We ran PBEsol ΔSCF on r2SCAN+rVV10 geometries on a Cl atom (bonded to Ga of the surface) of reacted SiHCl3 (split into Cl2HSi (on As) and Cl (on Ga)) on clean GaAs(110) (coverage 0.74 per nm²) (remark: its lab check passed, but had no case like this; other products may be lower) and found that its Cl 2p3/2 binding energy (referenced to the vacuum level of the adsorbate-free surface, calibrated to one measured line) is 202.89 eV. We ran rev-vdW-DF2 on a 5-atom Fe cluster on hydroxylated monoclinic HfO2(-111), with 2.3 terminal OH and 2.3 bridging OH per nm² (lowest form found, unreacted with the surface) (remark: the same calculation in r2SCAN+rVV10 missed its lab check; rests on an intact structure that is metastable against reacting with the surface) and found that its Eb/n relative to isolated adatoms (positive = attractive) is 1.35 eV, its adatom detachment energy (one atom, final state an isolated adatom) is 1.88 eV, its ΔE per atom relative to bulk metal is 1.87 eV, its average energy per atom needed to remove all atoms of the cluster from the surface to vacuum as free atoms is 3.17 eV and its E_frag (3 + 2 atoms, fragments adsorbed) is 2.01 eV.